DFT results

At the r²SCAN level, PdCsF3 in Pm-3m shows an averaged Cs self-IFC of 53 N/m, an averaged Pd self-IFC of 211 N/m and an averaged F self-IFC of 71 N/m. At the r²SCAN level, Cd2MgO3 in P-3m1 shows an averaged Mg self-IFC of 126 N/m, an averaged Cd self-IFC of 149 N/m and an averaged O self-IFC of 129 N/m.